Computed values

r2SCAN gives Al3As2Sb [C222] an electron effective mass of 0.21 m_e.